Crystal & System & Method & Remark & ΔEsw (switching barrier) [meV per formula unit] \\
\hline
wurtzite ZnO with yttrium substituted on 12.5% of cation sites and a compensating cation-vacancy concentration of 6.25% of cation sites & stress-free, single Zn₃₉Y₆O₄₈ special quasirandom structure, lowest-barrier path found without constraints for polarization reversal in 48 formula units & GGA-PBEsol & not checked against measurements & 56.3 \\
polar orthorhombic Hf₀.₅Zr₀.₅O₂ (space group Pca2₁) & -2% biaxially strained (011) film, disorder represented by a single Hf₁₆Zr₁₆O₆₄ SQS, concerted polarization flip along the tetragonal pathway & HSE06 on r²SCAN+rVV10 geometries & not checked against measurements & 52.0 \\